Calculated properties

* La2MnO4 (I4/mmm): PBEsol+SOC density of states within about 0.4 eV of the Fermi energy 0.242 states/eV per atom, largest on-site spin moment 2.746 Bohr magnetons, highest atom-resolved orbital moment m_L in absolute value 0.038 Bohr magnetons
* Ta4Cu3AgAl4 (P2/m): r2SCAN density of states within about 0.4 eV of the Fermi energy 0.524 states/eV per atom, maximum phonon frequency at Γ (simulation cell) 503.7 cm^-1, energy of mixing ΔE_mix (reference states: TaCuAl and TaAgAl, both in space group Imma) 5.920 meV atom⁻¹
* Ti3P4 (Pnma): PBEsol density of states within about 0.4 eV of the Fermi energy 0.434 states/eV per atom
* Sr5LaMg2Ag4 (I4/mmm): LDA+U density of states within about 0.4 eV of the Fermi energy 0.781 states/eV per atom
* ordered Zr0.25Ti0.75Se2 (R-3m): WC density of states within about 0.4 eV of the Fermi energy 0.298 states/eV per atom
* Sr2IrZn (Cm): SCAN+rVV10 density of states within about 0.4 eV of the Fermi energy 0.555 states/eV per atom
* ZrTi2CuCd2 (I4/mmm): HISS (remark: doubtful: it relaxed to a cell whose proportions differ from the given one's by over 8%) density of states within about 0.4 eV of the Fermi energy 0.360 states/eV per atom, spin polarization around the Fermi energy -7.69 %, largest on-site spin moment 1.584 Bohr magnetons
* BaCaCu4In2 (Pmm2): HSE06 density of states within about 0.4 eV of the Fermi energy 0.417 states/eV per atom
* Sr2ZnNi3Si4N2 (C222): r2SCAN density of states within about 0.4 eV of the Fermi energy 0.338 states/eV per atom, maximum phonon frequency at Γ (simulation cell) 958.1 cm^-1, energy of mixing ΔE_mix (reference states: SrNi2Si2N and SrZn2Si2N, both in space group I4/mmm) -1.562 meV atom⁻¹
* VTa4TiC6 (P-3m1): PBEsol density of states within about 0.4 eV of the Fermi energy 0.350 states/eV per atom, VRH shear modulus G 220.9 GPa, polycrystalline Young's modulus (Hill) 539.6 GPa, second-order elastic constant C11 607.8 GPa, second-order elastic constant C12 162.5 GPa, second-order elastic constant C13 201.5 GPa
* Ti4MoWAl6 (C2/m), +1.6% strain applied along the [010] axis: r2SCAN+SOC density of states within about 0.4 eV of the Fermi energy 0.572 states/eV per atom, E_strain 1.699 meV atom⁻¹, uniaxial stress (tension positive) 2.504 GPa
* Ca8AgPd3 (P422): HSE06 density of states within about 0.4 eV of the Fermi energy 0.520 states/eV per atom
* zinc telluride (P63/mmc): TM density of states within about 0.4 eV of the Fermi energy 0.314 states/eV per atom
* Pt3Ge2 (Cmcm): LAK density of states within about 0.4 eV of the Fermi energy 0.357 states/eV per atom
* NbTiSi (I4/mmm): r2SCAN+SOC density of states within about 0.4 eV of the Fermi energy 0.612 states/eV per atom
* Pd3Mg2In (P-3m1): AM05 density of states within about 0.4 eV of the Fermi energy 0.375 states/eV per atom, energy of mixing ΔE_mix (reference states: PdIn and PdMg, both in space group Pm-3m) -42.12 meV atom⁻¹
* WVGe (P4/nmm): optB88-vdW density of states within about 0.4 eV of the Fermi energy 0.810 states/eV per atom
* Sb (P4/mmm): PBEsol density of states within about 0.4 eV of the Fermi energy 0.481 states/eV per atom, maximum phonon frequency at Γ (simulation cell) 106.2 cm^-1
* Ba3Mg2ZnCu6 (C2/m): HSEsol density of states within about 0.4 eV of the Fermi energy 0.434 states/eV per atom
* Zr4C3O (Pm-3m): TM density of states within about 0.4 eV of the Fermi energy 0.266 states/eV per atom
* ScS (P63/mmc): WC density of states within about 0.4 eV of the Fermi energy 0.639 states/eV per atom
* Ni2Pt2Al (C2/m): LDA density of states within about 0.4 eV of the Fermi energy 1.061 states/eV per atom, energy of mixing ΔE_mix (reference states: Ni4Al and Pt4Al, both in space group I4/m) -70.70 meV atom⁻¹
* In2Sc3P5 (C2/m): r2SCAN density of states within about 0.4 eV of the Fermi energy 0.175 states/eV per atom
* TiMo3S4Te4 (P3m1), +1% strain applied along the [11-20] axis: r2SCAN+D3(BJ) density of states within about 0.4 eV of the Fermi energy 0.325 states/eV per atom, E_strain 0.715 meV atom⁻¹, uniaxial stress (tension positive) 1.179 GPa
* CuAuMg6Zn4 (Imm2): SOGGA density of states within about 0.4 eV of the Fermi energy 0.253 states/eV per atom
* Sc9Hf2Zr (Immm), -2.25% uniaxial strain along [010], other dimensions held: PBEsol density of states within about 0.4 eV of the Fermi energy 1.430 states/eV per atom, E_strain 2.815 meV atom⁻¹, uniaxial stress (tension positive) -2.140 GPa
* Ta6CN5 (R32): WC density of states within about 0.4 eV of the Fermi energy 0.320 states/eV per atom
* LaCu2Si2 (Fmmm): WC density of states within about 0.4 eV of the Fermi energy 0.292 states/eV per atom
* HfZr2Ni3 (P4/mmm): PBEsol density of states within about 0.4 eV of the Fermi energy 1.068 states/eV per atom, maximum phonon frequency at Γ (simulation cell) 201.2 cm^-1
* SnPb5SiC (I-4): HSE12s density of states within about 0.4 eV of the Fermi energy 0.180 states/eV per atom
* Ti4Co7Ni (P2/m), under an applied pressure of 5 GPa: HSE06 density of states within about 0.4 eV of the Fermi energy 0.866 states/eV per atom
* HfSc3Ta4Ga4 (I4mm), -3% strain applied along the [100] axis: PBEsol density of states within about 0.4 eV of the Fermi energy 0.771 states/eV per atom, uniaxial stress (tension positive) -8.114 GPa